First-principles data

| Formula | Symmetry | Case | Functional | Remark | Theoretical VBM–CBM gap [eV] | observed |
|---|---|---|---|---|---|---|
| BGaAl<sub>3</sub>As<sub>5</sub> | Imm2, no. 44 | - | r2SCAN | - | 1.04 | - |
| GaBNP | P3m1, no. 156 | biaxially strained by -1.5% in the (10-10) plane | GLLB-SC | - | 0.84 | - |
| tantalum nickel silicide (TaNiSi) | F-43m, no. 216 | (001) biaxial strain, ε<sub>∥</sub> = +2%, ε<sub>⊥</sub> = 0 | WC | - | 0.00 | - |
| Zr<sub>3</sub>S<sub>5</sub>Te | P3m1, no. 156 | -1.5% uniaxial strain parallel to [11-20] | LDA+SOC | - | 0.00 | - |
| H<sub>3</sub>SBr | R3m, no. 160 | -1.5% uniaxial strain parallel to [1-100] | BEEF-vdW | doubtful: it relaxed to a cell whose proportions differ from the given one's by over 8% | 4.46 | - |
| Co2Pt | P-3m1 | - | HSE06 | - | 0.00 | - |
| Ba2HFBr2 | P-4m2 | - | vdW-DF2 | - | 3.96 | - |
| magnesium zinc oxide (MgZn<sub>4</sub>O<sub>5</sub>) | I4/m, no. 87 | - | PBEsol | - | 1.32 | Zn0.8Mg0.2O (alloy, wurtzite, P63mc): optical gap = 3.75 eV (film, 300 K, nominal composition, Mg fraction 0.1725 by EDX, Tauc plot of absorption) |
| Sn<sub>3</sub>SeTe<sub>2</sub> | Immm, no. 71 | fixed Pb<sub>3</sub>SeTe<sub>2</sub> cell | HSE06 | - | 0.26 | - |
| In2GaAlSb2P2 | P1 | - | LC-ωPBE | - | 5.57 | - |
| intermetallic BaCu<sub>2</sub>Ni | R3m, no. 160 | fixed BaIr<sub>2</sub>Ni cell | HSEsol | - | 0.00 | - |
| beryllium sulfide (BeS) | P-3m1, no. 164 | biaxially strained by -2% in the (0001) plane | HSE06+D3 | - | 4.56 | unstrained BeS (F-43m): band gap = 5.5 eV |